Simulation summary

We ran GW (G₀W₀@PBEsol) on Mg<sub>2</sub>GeO<sub>4</sub> (Imma) and found that its computed band gap is 5.71 eV. In experiments on Mg2GeO4 (spinel, Fd-3m), the optical gap is 5.1 eV (film, spectroscopic ellipsometry).